Compound, Symmetry, Case, Theory, "W site moment, m(W) [μB]", Defect relaxation volume [Å³], Minimum W-V distance [Å], Minimum W-Al distance [Å]
vanadium aluminum carbide, "P6₃/mmc, hexagonal", W_{Al}, DFT-r2SCAN, 0, 1.3, 2.72, 2.85